DFT results

| compound | case | method | remark | result |
|---|---|---|---|---|
| amorphous ternary oxide containing indium and gallium in a mole ratio of 1 to 2 | O atom (bonded to 3 Ga; 2.71 Å from the defect) at an O vacancy with two H 3.5 and 4.1 Å away (charge 0; as two H on metals; the missing O was bonded to 1 In and 2 Ga; the metals nearest to the vacant site are Ga at 2.0 Å, In at 2.0 Å, Ga at 2.3 Å, In at 3.0 Å and In at 3.5 Å) | r2SCAN | not checked against measurements; a learned potential made the glass; with the core hole its sign may differ | ΔE$_B$(O 1s, initial state) with respect to the pristine-film O average -0.19 eV; initial-state contribution to the O 1s binding energy shift, referenced to the same atom with no defect present -0.21 eV |
| amorphous ternary oxide containing indium and zinc in a mole ratio of 2 to 1 | O atom (bonded to 2 In and 2 Zn; 3.42 Å from the defect) at an O vacancy holding one H (charge +1; as H on metal; the missing O was bonded to 1 In and 2 Zn; nearest metals Zn at 1.9 Å, In at 1.9 Å, Zn at 2.4 Å, In at 3.4 Å and In at 3.5 Å) | r2SCAN | not checked against measurements; a learned potential made the glass; without the cell's charged background, about 0.2 eV higher per unit of positive charge; with the core hole its sign may differ | ΔE$_B$(O 1s, initial state) with respect to the pristine-film O average 0.38 eV; initial-state contribution to the O 1s binding energy shift, referenced to the same atom with no defect present 0.15 eV |
| a-InGaZnO (In:Ga:Zn = 3:1:2) | O atom (bonded to 2 In and 1 Ga; 3.48 Å from the defect) at interstitial H (charge +1; as a hydroxyl; nearest metals Zn at 2.3 Å, Zn at 2.5 Å, Zn at 2.8 Å, Ga at 3.1 Å and Zn at 3.1 Å) | r2SCAN | not checked against measurements; a learned potential made the glass; without the cell's charged background, about 0.2 eV higher per unit of positive charge; with the core hole its sign may differ | ΔE$_B$(O 1s, initial state) with respect to the pristine-film O average -0.04 eV; initial-state contribution to the O 1s binding energy shift, referenced to the same atom with no defect present -0.01 eV |
| amorphous ternary oxide containing indium and gallium in a mole ratio of 1 to 5 | O atom (bonded to 1 In and 2 Ga; 3.66 Å from the defect) at interstitial H (charge +1; as a hydroxyl; nearest metals Ga at 2.3 Å, Ga at 2.5 Å, Ga at 2.6 Å, Ga at 3.0 Å and Ga at 3.2 Å) | r2SCAN | not checked against measurements; a learned potential made the glass; without the cell's charged background, about 0.2 eV higher per unit of positive charge; with the core hole its sign may differ | ΔE$_B$(O 1s, initial state) with respect to the pristine-film O average -0.29 eV; initial-state contribution to the O 1s binding energy shift, referenced to the same atom with no defect present 0.04 eV |
| amorphous ternary oxide containing gallium and zinc in a mole ratio of 5 to 1 | O atom (bonded to 3 Ga; 2.35 Å from the defect) at interstitial H (charge -1; as H on metal; nearest metals Zn at 1.7 Å, Ga at 1.7 Å, Ga at 2.6 Å, Ga at 2.6 Å and Ga at 3.3 Å) | r2SCAN | not checked against measurements; a learned potential made the glass; usually not the lowest form at this charge; without the cell's charged background, about 0.2 eV higher per unit of positive charge; with the core hole its sign may differ | ΔE$_B$(O 1s, initial state) with respect to the pristine-film O average 0.59 eV; initial-state contribution to the O 1s binding energy shift, referenced to the same atom with no defect present -0.36 eV |
| a-InGaZnO (In:Ga:Zn = 1:3:6) | O atom (bonded to 2 Ga and 2 Zn; to 1 Ga and 2 Zn without the defect; 2.74 Å from the defect) at an O vacancy with one H 2.5 Å away (charge -1; as H on metal; the missing O was bonded to 1 Ga and 2 Zn; the metals nearest to the vacant site are Zn at 1.3 Å, Ga at 1.7 Å, Ga at 2.8 Å, Zn at 2.9 Å and Zn at 3.4 Å) | r2SCAN | not checked against measurements; a learned potential made the glass; metals trap two of the electrons, and in HSE06 such forms are almost never as stable as charge +1; without the cell's charged background, about 0.2 eV higher per unit of positive charge; with the core hole its sign may differ | ΔE$_B$(O 1s, initial state) with respect to the pristine-film O average -0.10 eV; initial-state contribution to the O 1s binding energy shift, referenced to the same atom with no defect present 0.34 eV |
| amorphous ternary oxide containing indium and zinc in a mole ratio of 1 to 2 | O atom (bonded to 1 In and 3 Zn; 2.83 Å from the defect) at an O vacancy holding one H (charge -1; as H on metal; the missing O was bonded to 3 In and 1 Zn; nearest metals In at 2.2 Å, In at 2.2 Å, Zn at 2.3 Å, In at 2.3 Å and In at 3.1 Å) | r2SCAN | not checked against measurements; a learned potential made the glass; it may ionize in a larger cell; metals trap two of the electrons, and in HSE06 such forms are almost never as stable as charge +1; without the cell's charged background, about 0.2 eV higher per unit of positive charge; with the core hole its sign may differ | ΔE$_B$(O 1s, initial state) with respect to the pristine-film O average -0.13 eV; initial-state contribution to the O 1s binding energy shift, referenced to the same atom with no defect present -0.05 eV |
| glassy In$_2$O$_3$ | O atom (bonded to 3 In; 3.27 Å from the defect) (the higher in shift of 2 such) at interstitial H (charge -1; as a hydroxyl; nearest metals In at 2.7 Å, In at 2.8 Å, In at 2.9 Å, In at 3.2 Å and In at 3.7 Å) | r2SCAN | not checked against measurements; a learned potential made the glass; metals trap two of the electrons, and in HSE06 such forms are almost never as stable as charge +1; without the cell's charged background, about 0.2 eV higher per unit of positive charge; with the core hole its sign may differ | ΔE$_B$(O 1s, initial state) with respect to the pristine-film O average -0.15 eV; initial-state contribution to the O 1s binding energy shift, referenced to the same atom with no defect present -0.31 eV |
| amorphous In-Ga oxide (In:Ga = 3:1) | O atom (bonded to 4 In; 2.71 Å from the defect) at interstitial H (charge +1; as a hydroxyl; nearest metals In at 2.4 Å, In at 2.4 Å, In at 2.8 Å, In at 2.9 Å and In at 2.9 Å) | r2SCAN | not checked against measurements; a learned potential made the glass; without the cell's charged background, about 0.2 eV higher per unit of positive charge; with the core hole its sign may differ | ΔE$_B$(O 1s, initial state) with respect to the pristine-film O average 0.32 eV; initial-state contribution to the O 1s binding energy shift, referenced to the same atom with no defect present 0.41 eV |
| amorphous In-Ga oxide (In:Ga = 2:1) | O atom (bonded to 4 In; 2.66 Å from the defect) at interstitial H (charge -1; as a hydroxyl; nearest metals In at 2.5 Å, In at 2.7 Å, In at 2.7 Å, In at 2.7 Å and In at 2.8 Å) | r2SCAN | not checked against measurements; a learned potential made the glass; metals trap two of the electrons, and in HSE06 such forms are almost never as stable as charge +1; includes a lasting rearrangement of the glass; without the cell's charged background, about 0.2 eV higher per unit of positive charge; with the core hole its sign may differ | ΔE$_B$(O 1s, initial state) with respect to the pristine-film O average 0.32 eV; initial-state contribution to the O 1s binding energy shift, referenced to the same atom with no defect present 0.10 eV |
| a-InGaZnO (In:Ga:Zn = 3:1:1) | O atom (neighbours Ga at 2.09 Å (which has 5 O), In at 2.18 Å (5 O), In at 2.18 Å (6 O), Zn at 2.29 Å (4 O), In at 2.29 Å (6 O)), pristine, quenched model 7 | r2SCAN | not checked against measurements; a learned potential made the glass | ΔE$_B$(O 1s, initial state) with respect to the pristine-film O average 0.09 eV |
| amorphous ternary oxide containing indium and zinc in a mole ratio of 5 to 1 | O atom (bonded to 4 In; 2.88 Å from the defect) at an O vacancy holding two H (charge 0; as two H on metals; the missing O was bonded to 3 In; nearest metals In at 2.0 Å, In at 2.1 Å, In at 2.2 Å, In at 3.3 Å and Zn at 3.3 Å) | r2SCAN | not checked against measurements; a learned potential made the glass; with the core hole its sign may differ | ΔE$_B$(O 1s, initial state) with respect to the pristine-film O average 0.08 eV; initial-state contribution to the O 1s binding energy shift, referenced to the same atom with no defect present -0.11 eV |